When interstitial H in amorphous In-W-O with an In/W atomic ratio of 5/1 is calculated with HISS (remark: a learned potential made the glass; not checked against measurements; single trapped electrons weren't searched, and may be lower in hybrids), the SD over samples of ε(+1/-1) (most stable site for each charge, hydride only at q = -1) is 0.10 eV and the spread (σ) between samples of the ε(+1/-1) level, each charge at its own most stable site is 0.16 eV.